Simulation summary

Formula  Symmetry  Case  Method  Remark  A_iso(²⁹Si) [MHz]  Anisotropic part b of the silicon-29 hyperfine interaction (where A∥ = a + 2b) [MHz]
Si (silicon)  -  substitutional vanadium, charge -1, spin 1, about Td symmetry, nucleus: Si with 3 Si at 2.34 Å and 1 V at 2.45 Å, 2.45 Å from the atom with the most spin, mean of 4 alike  HSE  the isotropic part lacks core polarization  50.5  2.66
alpha-quartz silica  -  F–H defect pair (Fᵢ–Hᵢ), charge +1, spin 1/2, about C1 symmetry, nucleus: Si with 4 O at 1.59 to 1.69 Å, 1.69 Å from the atom with the most spin  HSE  HSE06, which gave the structure, may spread the hole too far; the isotropic part lacks core polarization  23.7  -0.78
beta-Si3N4  P63/m  Mg on Si's site next to O on N's site, charge +1, spin 1, on the N site with 3 Si at a mean 1.74 Å, about C1 symmetry, nucleus: Si with 4 N at 1.71 to 1.74 Å, 1.74 Å from the atom with the most spin  PBEsol on HSE06 geometries  the isotropic part lacks core polarization  10.7  -0.13
Si₂N₂O (disilicon dinitride oxide)  Cmc2₁, No. 36  N–H defect pair (N_O–Hᵢ), charge +1, spin 1/2, about Cs symmetry, nucleus: Si with 4 N at 1.70 to 1.78 Å, 1.78 Å from the atom with the most spin, mean of 2 alike  PBEsol on HSE06 geometries  the isotropic part lacks core polarization  18.5  -0.13
zinc-blende Si₀.₅Ge₀.₅  -  B–vacancy defect pair (B_Si–V_Si), an ordered alloy, charge -1, spin 1, about Cs symmetry, nucleus: Si with 4 Ge at 2.40 to 2.41 Å, 6.19 Å from the atom with the most spin, mean of 2 alike  r²SCAN on HSE06 geometries  the isotropic part lacks core polarization  -6.68  -1.17
4H-silicon carbide  -  vacancy on the C sublattice (V_C), 4H polytype, charge +1, spin 1/2, on the quasi-cubic site of C, about Cs symmetry, nucleus: Si with 3 C at 1.86 to 1.90 Å, 3.24 Å from the atom with the most spin, mean of 2 alike  PBEsol on HSE06 geometries  the isotropic part lacks core polarization  -116  -14.2